Calculated properties

Crystal, Symmetry, Case, Method, Remark, Result
NbW3S2Se6, Imm2, "substitutional Ga impurity at the W site (Ga_{W}) (next to 6 Se), sublattice concentration 1/6", SG4, -, density of states within about 0.4 eV of the Fermi energy 0.488 states/eV per atom
TiSn3S5Se3, P1, "neutral Se vacancy (V_{Se}) (site 1 of 3), calculated in a cell of 24 atoms", LDA, -, density of states within about 0.4 eV of the Fermi energy 0.172 states/eV per atom
Mn6N, C2/m, -, r²SCAN, -, density of states within about 0.4 eV of the Fermi energy 1.105 states/eV per atom
Zr2S3, R-3, "substitutional Hf impurity at the Zr site (Hf_{Zr}) (site 2 of 3), sublattice concentration 1/16", AM05, -, density of states within about 0.4 eV of the Fermi energy 0.451 states/eV per atom
Si3CGe2, P3m1, "substitutional Sb impurity at the Ge site (Sb_{Ge}) (site 1 of 2), sublattice concentration 1/8", GFN1-xTB (tight binding), -, density of states within about 0.4 eV of the Fermi energy 0.164 states/eV per atom
NbVAl6, P4/mmm, "substitutional W impurity at the vanadium site (W_{V}), sublattice concentration 1/4", WC, -, density of states within about 0.4 eV of the Fermi energy 0.253 states/eV per atom
La2Cu2GeSn, P-6m2, "neutral Sn on the Ge site (Sn_{Ge}), calculated in a cell of 24 atoms", LDA, -, density of states within about 0.4 eV of the Fermi energy 0.543 states/eV per atom
MoCuAl2, P4/mmm, "In substituting for Al, 12.5% In", LDA, -, density of states within about 0.4 eV of the Fermi energy 0.569 states/eV per atom; total spin magnetic moment of the cell 0.000 μB; maximum atom-resolved spin moment 0.000 μB
WRuIr2O8, Cmm2, "neutral H interstitial, 24-atom cell", rSCAN, -, density of states within about 0.4 eV of the Fermi energy 0.406 states/eV per atom
Ti2RhPtGa2, P-6m2, "neutral Ga on the Ti site (Ga_{Ti}), calculated in a cell of 36 atoms", PBEsol, -, density of states within about 0.4 eV of the Fermi energy 0.607 states/eV per atom
ZnAl, P4/nmm, "neutral Al vacancy (V_{Al}), calculated in a cell of 32 atoms", r²SCAN+rVV10, doubtful, density of states within about 0.4 eV of the Fermi energy 0.333 states/eV per atom
Ti3N, P6_322, "neutral Ti vacancy (V_{Ti}), calculated in a cell of 24 atoms", r²SCAN, -, density of states within about 0.4 eV of the Fermi energy 0.804 states/eV per atom
YZr2Zn9, R-3m, -, r²SCAN, -, density of states within about 0.4 eV of the Fermi energy 0.626 states/eV per atom
NbPt3, P21/m, -, PBEsol, -, density of states within about 0.4 eV of the Fermi energy 0.519 states/eV per atom
ScNbPd6, P4/mmm, "substitutional Ni impurity at the Pd site (Ni_{Pd}) (next to 4 Nb and 8 Pd), sublattice concentration 1/24", r²SCAN+rVV10, -, density of states within about 0.4 eV of the Fermi energy 0.428 states/eV per atom
LuScNb2Si2, P4mm, -, HSE03, -, density of states within about 0.4 eV of the Fermi energy 0.662 states/eV per atom
Y3Sc2, R-3m, "neutral Y vacancy (V_{Y}) (next to 3 Sc and 9 Y), calculated in a cell of 35 atoms", r²SCAN, -, density of states within about 0.4 eV of the Fermi energy 1.655 states/eV per atom
PdAu4Al, Amm2, "substitutional Cd impurity at the Pd site (Cd_{Pd}), sublattice concentration 1/6", r²SCAN+rVV10, -, density of states within about 0.4 eV of the Fermi energy 0.324 states/eV per atom
CaScTiPt2, I-4m2, "substitutional Nb impurity at the Sc site (Nb_{Sc}), sublattice concentration 1/5", r²SCAN+SOC, -, density of states within about 0.4 eV of the Fermi energy 0.662 states/eV per atom
A15 Mo3Pt, Pm-3n, "Au substituting for Pt, 1 in 8", r²SCAN+rVV10, -, density of states within about 0.4 eV of the Fermi energy 0.940 states/eV per atom
ordered In0.5Ga0.5As, R-3m, "substitutional Tl impurity at the Ga site (Tl_{Ga}), sublattice concentration 1/7", LDA, -, density of states within about 0.4 eV of the Fermi energy 0.509 states/eV per atom
Sc5SeS5, P-1, -, PBEsol, doubtful: it relaxed to a cell whose proportions differ from the given one's by over 8%, density of states within about 0.4 eV of the Fermi energy 0.373 states/eV per atom
Cs3PtO4, I4/mmm, -, LDA, -, density of states within about 0.4 eV of the Fermi energy 0.943 states/eV per atom
CmPd3, Pm-3m, "neutral substitutional Pd impurity at the Cm site (Pd_{Cm}), calculated in a cell of 32 atoms", PBEsol, doubtful, density of states within about 0.4 eV of the Fermi energy 0.735 states/eV per atom
La2Cu2O5, Pbam, "substitutional Nb impurity at the La site (Nb_{La}), sublattice concentration 1/8", r²SCAN+SOC, -, density of states within about 0.4 eV of the Fermi energy 0.217 states/eV per atom
TiCo2Pt, P4/mmm, "neutral Ti vacancy (V_{Ti}), calculated in a cell of 32 atoms", PBEsol, -, density of states within about 0.4 eV of the Fermi energy 1.105 states/eV per atom; spin polarisation in the vicinity of the Fermi level -46.67 %; total spin magnetic moment of the cell 15.59 μB; maximum atom-resolved spin moment 1.258 μB
BaInBi4, F-43m, -, PBEsol, -, density of states within about 0.4 eV of the Fermi energy 0.491 states/eV per atom
Cu4Zn5, I4/mmm, "substitutional Hg impurity at the Zn site (Hg_{Zn}) (next to 6 Cu and 6 Zn), sublattice concentration 1/15", LDA, -, density of states within about 0.4 eV of the Fermi energy 0.230 states/eV per atom
Fe4PtNi3, Pmma, "neutral Ni vacancy (V_{Ni}) (site 2 of 3), calculated in a cell of 32 atoms", r²SCAN, -, density of states within about 0.4 eV of the Fermi energy 0.694 states/eV per atom; spin polarisation in the vicinity of the Fermi level -60.97 %; total spin magnetic moment of the cell 56.01 μB; maximum atom-resolved spin moment 3.101 μB
Be12Nb, I4/mmm, "neutral Nb on the Be site (Nb_{Be}) (12-fold site), calculated in a cell of 52 atoms", SCAN, -, density of states within about 0.4 eV of the Fermi energy 0.192 states/eV per atom
In4NAs3, Amm2, -, r²SCAN, -, density of states within about 0.4 eV of the Fermi energy 0.151 states/eV per atom
NbTi5Si6, Immm, "substitutional As impurity at the Si site (As_{Si}) (site 1 of 3), sublattice concentration 1/12", WC, -, density of states within about 0.4 eV of the Fermi energy 0.618 states/eV per atom